Calculated properties

Ti (P6_3/mmc), tensile loading in the [10-10] direction, uniaxial stress state by RPBE (remark: in r2SCAN the structure is unstable, or nearly so, even before it's strained; sensitive to the electronic smearing) → true tensile stress (at 1% tensile strain) 1.18 GPa, true tensile stress (at 2.5% tensile strain) 2.86 GPa, true tensile stress (at 5% tensile strain) 5.31 GPa, true tensile stress (at 7.5% tensile strain) 7.29 GPa, true tensile stress (at 10% tensile strain) 8.47 GPa, true tensile stress (at 12.5% tensile strain) 9.31 GPa
reaction Al(CH3CH(CH2)CH3)3* → Al(CH3CH(CH2)CH3)2* + CH3CH(CH2)CH3* on Al-terminated θ-CuAl2(001) precovered with 15.9 Al per nm², A = 1.83 nm² by optB88-vdW//rev-vdW-DF2 (remark: the same calculation in rev-vdW-DF2 missed its lab check on clean surfaces' barriers; the surface itself rearranges; a bond is so stretched that an adsorbate may be little more than its pieces; an adsorbed state may be short-lived; no saddle was found on the path) → energy of the proposed path's top above the adsorbed reactant 0.00 eV
Cl–H bond cleavage in adsorbed HCl, leaving Cl* and H*, on CoSi(100) with mixed Co/Si termination by harmonic transition-state theory on optB88-vdW//rev-vdW-DF2 (remark: the same calculation in rev-vdW-DF2 missed its lab check on barriers) → log10 of the forward rate constant in s⁻¹ (200 °C) 12.3, log10 of the forward rate constant in s⁻¹ (300 °C) 12.4, log10 of the forward rate constant in s⁻¹ (400 °C) 12.4, log10 of the backward rate constant in s⁻¹ (300 °C, per site at unit coverages) 5.0, log10 of the reaction probability per collision from the gas (300 °C) 0.0
a-Ta2O5 with a surface OH coverage of 4.7 per nm², bis(ethylcyclopentadienyl)ruthenium adsorbed on a full inhibitor layer of butanethiol (bound by BuSH + OH* → C4H9S* + H2O; 3.1 per nm²), 1.27 nm² supercell, gas pressure 10 Pa by transition-state theory on ωB97M-V//r2SCAN+rVV10 (remark: not checked against measurements; one patch of a glass that a learned potential made; the slab has a lower form; with estimated vibrations) → log10 of the equilibrium fractional coverage by the intact molecule, ignoring reactions (250 °C) -5.6
the gas-phase dissociative ionization e⁻ + Ta(NEt)I3 → Ta(NEt)I2⁺ + I + 2 e⁻ by PBE0-D3(BJ)//ωB97X-D3(BJ) (remark: not checked against measurements) → thermochemical threshold energy at 0 K 10.89 eV
clean tungsten (110) surface, (tert-butylimido)tris(dimethylamido)tantalum adsorbed on a full inhibitor layer of (dimethylamino)trimethylsilane (bound by SiMe3(NMe2) → SiC5H14N* + ½ H2; 2.0 per nm²), supercell area of 1.48 nm² by transition-state theory on optB88-vdW//r2SCAN+rVV10 (remark: not checked against measurements; with estimated vibrations) → log10 of the rate constant of molecular desorption in s⁻¹ (150 °C) 9.5, log10 of the rate constant of molecular desorption in s⁻¹ (250 °C) 11.5, log10 of the rate constant of molecular desorption in s⁻¹ (350 °C) 12.8
gaseous TaF(OH)⁻, anion of: fluoro(hydroxo)tantalum by ωB97M-V//ωB97X-D3(BJ) (remark: a ground state's spin is unsure) → ground-state spin multiplicity 3
As2Se3 (C2/m), Cu at the As position, 4i site, CN = 6 (Se), d_avg = 2.68 Å, optimal growth limit for incorporation, with μ_Cu − μ_Cu(elemental) = -0.33 eV and μ_As − μ_As(elemental) = -0.22 eV by r2SCAN+rVV10 with HSE06 band edges (remark: not checked against measurements) → formation energy with Fermi level at valence band top (charge +2) 0.46 eV, formation energy with Fermi level at valence band top (charge 0) 0.79 eV, formation energy with Fermi level at valence band top (charge -1) 1.01 eV, formation energy with Fermi level at valence band top (charge -2) 1.61 eV, formation energy with Fermi level in mid gap 0.48 eV
AlH3(N(CH3)3) adsorbed on Al/Ni-terminated NiAl(110) precovered with 2.4 acac per nm², 1.64 nm² cell, acac: acetylacetonate by RPBE//rev-vdW-DF2 (remark: the same calculation in rev-vdW-DF2 missed its lab check on clean surfaces; the clean surface's cell may differ in width) → change in adsorption energy from the clean surface (positive if weaker) 1.15 eV
bare Mo(110), surface Mo atom (bonded to 10 Mo, and to N of the adsorbate; 0.1 Å above the adsorbate-free surface's top heavy atom; one of 2 alike) beside reacted Sn(NMe2)4 (split into C4H12N2Sn (on Mo) and 2 × C2H6N (on Mo)), coverage 0.89 per nm² by r2SCAN+rVV10 (remark: other products may be lower) → shortest bond length Mo-Mo 2.66 Å, longest bond length Mo-Mo 3.18 Å, bond length Mo-N (to the adsorbate) 2.15 Å
gaseous HCHO⁺, doublet, cation of: formaldehyde by ωB97X-D3(BJ) → harmonic wavenumber (mode 1 of 6 in ascending order) 845 cm-1, harmonic wavenumber (mode 2 of 6 in ascending order) 1088 cm-1, harmonic wavenumber (mode 3 of 6 in ascending order) 1264 cm-1, harmonic wavenumber (mode 4 of 6 in ascending order) 1709 cm-1, harmonic wavenumber (mode 5 of 6 in ascending order) 2820 cm-1, harmonic wavenumber (mode 6 of 6 in ascending order) 2925 cm-1
N dangling bond (back-bonded to two Si) near the nitrided SiO2/Si(110) interface, 0.3 Å into the amorphous SiO2 from interface 2, total charge 0, reaction: N• + H2 → N-H + H by HISS + transition-state theory with a kT/h prefactor (remark: one path at one site in one model; the released atom ends up bonded, not free; not checked against measurements) → log10 of the zero-point-corrected forward rate per second (at 125 °C) 7.3, log10 of the zero-point-corrected forward rate per second (at 400 °C) 9.8, log10 of the zero-point-corrected reverse rate per second (at 125 °C) -5.3, log10 of the zero-point-corrected reverse rate per second (at 400 °C) 2.4
the aqueous cleavage of the Hf-O bond of Hf(OH)2F-OHf(OH)3 (a cluster model of HfO2) by HCl, 3 further explicit waters, etchant at 1 mol/L, its parts already together, a path on which the metal first binds the new group by r2SCAN-D4/SMD//B3LYP-D4 (remark: this method missed its lab check; includes the metal's uptake of water; the metal may hold too few waters; forms with a further bridge, which can be much lower, were left out) → Gibbs energy of the reactant complex relative to the separated reactants (25 °C) -110.7 kJ/mol, Gibbs energy of the first transition state relative to the separated reactants (Hf-Cl forms, 25 °C) -95.5 kJ/mol, Gibbs energy of the intermediate relative to the separated reactants (with the bond whole and a new group other than water on the metal, 25 °C) -136.6 kJ/mol, Gibbs energy of the second transition state relative to the separated reactants (Hf-O breaks, 25 °C) -85.6 kJ/mol, Gibbs energy of the product complex relative to the separated reactants (25 °C) -93.6 kJ/mol
single Bi atom adsorbed on a suspended 2H-MoTe2 monolayer by dielectric-dependent range-separated hybrid r2SCAN → most stable charge with Fermi level in mid gap 0.00 e, highest stable charge 1 e, lowest stable charge 0.00 e
gas-phase dissociative electron attachment e⁻ + HfCp2F → HfCp2⁻ + F by PBE0-D3(BJ)//ωB97X-D3(BJ) (remark: not checked against measurements) → thermochemical threshold energy at 0 K 6.35 eV
α-cristobalite SiO2(101) with 4.9 single silanols per nm², band of the symmetric N-H stretch of NH2 bonded to Hf and N (one mode per cell) at the reacting site after the step O-HfCl3* + N2H4 → O-HfCl2(NHNH2)* + HCl (earlier: HfCl4 binds at O-H and loses Cl as HCl), 1.6 nm² cell by r2SCAN+rVV10 (remark: the product may have lower forms) → mean length of the stretching bonds 1.015 Å, Cartesian force constant between the bond's two atoms (along the bond) 40.3 eV/Å²
gaseous Mo(CO)5(PMe3), name: pentacarbonyl(trimethylphosphine)molybdenum by ωB97M-V//ωB97X-D3(BJ) (remark: not checked against measurements; more diffuse functions might bind the anion more; the ion is at best metastable) → anion vertical detachment energy 0.01 eV
bare (110) face of RuAl, surface Al atom (bonded to 6 Ru and 3 Al, and to S of the adsorbate; 0.2 Å below the adsorbate-free surface's top heavy atom) beside intact adsorbed thiophene, coverage = 1.00/nm2 by r2SCAN ΔSCF on r2SCAN+rVV10 geometries (remark: its lab check passed, but had no case like this; its calibration, in a metal, may not carry over; at best metastable, as a reacted form is lower) → core-level Al 2p3/2 binding energy (from the Fermi level, calibrated to one measured line) 72.28 eV
Ta-doped 2H-WSe2 (P63/mmc) with 3.12% of W sites substituted (5.0×10²⁰ cm⁻³), non-SOC calculation, bulk layered phase, ordered array of charge-neutral dopants, undoped lattice constants from r2SCAN+rVV10 by r2SCAN on r2SCAN+rVV10 geometries (remark: the same calculation in HSE06 missed its lab check; the sampled k-points may miss some valleys) → optical effective mass of the holes 0.917 m_e, unscreened plasma energy 0.870 eV
CuCl(OH)⁻(g) → CuCl(g) + OH⁻(g) by ωB97M-V//ωB97X-D3(BJ) (remark: not checked against measurements; the double hybrid and the other functionals disagree) → dissociation energy at 0 K 4.09 eV
SiGe (F-43m) at a substitutional N doping level of 8.7×10²⁰ cm⁻³ (Ge-site dopant fraction x = 3.7%), ordered alloy, neutral dopants in a periodic supercell, undoped r2SCAN lattice parameters, 3m site symmetry, without SOC by LAK on r2SCAN geometries (remark: not checked against measurements; another form is close in energy, and other methods may prefer it) → shift of the valence band edge on doping (aligned at the host's cores) -0.043 eV, spectral weight kept by the valence band edge 88 %, share of the valence band edge on N 1.7 %, spin splitting of the valence band edge (minority minus majority) 0.000 eV
third transition state in the aqueous cleavage of the Si-Si bond of Si(SiH3)F2-SiH3 (a cluster model of silicon) by HF, 6 further explicit waters, etchant at 1 mol/L, associative path; at this point: 2 H transfers by B3LYP-D4/C-PCM → Si-Si distance (bond to the leaving group) 4.095 Å, magnitude of the imaginary frequency 650 cm-1
free pair of neutral fluorine and manganese atoms, energy: CM frame, scattering: classical, potential: repulsive part, state: lowest found by scalar-relativistic ωB97M-V (remark: not checked against measurements) → momentum-transfer cross section (at 100 eV) 2.19 Å², momentum-transfer cross section (at 300 eV) 1.24 Å², momentum-transfer cross section (at 1000 eV) 0.619 Å², momentum-transfer cross section (at 3000 eV) 0.272 Å²
H⁺ fragment ion production via e⁻ + PH2(NH2) → PH(NH2) + H⁺ + 2e⁻ in the gas phase by r2SCAN-D4//ωB97X-D3(BJ) (remark: not checked against measurements; a structure keeps a stray imaginary mode) → thermochemical threshold energy at 0 K 16.63 eV
amorphous Al2O3 with an unpassivated surface, reaction Al* + TiCl4(g) → [1 Ti in Al's place, with 1 Cl adsorbed]* + AlCl3(g) at a top Al atom (originally bonded to 3 O), cell area 1.11 nm² by RPBE//r2SCAN+rVV10 (remark: not checked against measurements; one patch of a glass that a learned potential made) → reaction energy of the conversion -0.50 eV
hydrolytic P–O scission by H3O⁺(aq) in PO(OH)2-OPO(OH)2 (PSG cluster model), microsolvated by 3 extra waters, 1 mol/L etchant, associative route by ωB97M-V/C-PCM//B3LYP-D4 (remark: this method missed its lab check; probably too high, as the hydronium must stay beside the bond) → Gibbs energy of the reactant complex relative to the separated reactants (25 °C) 9.9 kJ/mol, Gibbs energy of the intermediate relative to the separated reactants (adduct, 25 °C) 72.8 kJ/mol, Gibbs energy of the second transition state relative to the separated reactants (P-O breaks and 3 H transfers, 25 °C) 78.5 kJ/mol, Gibbs energy of the product complex relative to the separated reactants (25 °C) -16.3 kJ/mol
amorphous In-Ga-Zn-O (In:Ga:Zn = 2:1:1), Zn atom (bonded to 4 O at 1.90 to 2.11 Å), quenched structure 7, no defects by LAK on r2SCAN geometries (remark: such values missed their lab check; a learned potential made the glass) → quadrupole coupling C_Q of ⁶⁷Zn 30.8 MHz
gaseous BMe2(NMe2), name: (dimethylamino)dimethylborane by binary-encounter-Bethe (BEB) theory on Hartree-Fock orbitals with an ωB97M-V threshold (remark: not checked against measurements) → peak total electron-impact ionization cross section 15.4 Å², electron energy at the peak of the ionization cross section 75 eV
gas-phase reaction InH2F → InH + HF by ωB97M-V//PBE0-D3(BJ) in PySCF (remark: not checked against measurements) → reaction enthalpy at 298 K 79.0 kJ/mol
gaseous BN⁺, quartet, cation of: boron mononitride by ωB97M-V//ωB97X-D3(BJ) (remark: the doublet is spin-contaminated, so the true gap may differ much) → electronic energy of the doublet relative to the quartet 0.40 eV
H-covered Si(001)-(2×1) having one Sn atom as the nearest non-bonded neighbour of the reaction site among equivalent top-layer sites, reaction H* + H* → H2(g) (recombinative desorption) at the two atoms of one dimer (Si-H and Si-H), surface supercell of 2.36 nm² by r2SCAN+rVV10 → zero-point correction to the activation barrier -0.10 eV, zero-point correction to the reaction energy (to the separated products) -0.16 eV
a-GaZnO (Ga:Zn = 1:1), Zn atom (bonded to 4 O; 3.27 Å from the defect) at interstitial H (charge -1; as H on metal; nearest metals Zn at 1.6 Å, Ga at 2.6 Å, Zn at 2.6 Å, Zn at 3.0 Å and Ga at 3.1 Å) by LAK on r2SCAN geometries (remark: such values missed their lab check; a learned potential made the glass; usually not the lowest form at this charge) → quadrupole coupling C_Q of ⁶⁷Zn 21.1 MHz